{"compound": "amorphous ternary oxide containing indium and gallium in a mole ratio of 1 to 2", "system": "Ga atom (bonded to 4 O; 3.58 Å from the defect) at an O vacancy (charge +2; the missing O was bonded to 1 In and 2 Ga; nearest metals Ga at 1.8 Å, In at 2.1 Å, Ga at 2.6 Å, Ga at 3.2 Å and In at 3.3 Å)", "method": "LAK on r2SCAN geometries", "remark": "such values missed their lab check; a learned potential made the glass; includes a lasting rearrangement of the glass", "⁷¹Ga quadrupole coupling constant (C_Q) [MHz]": 17.0}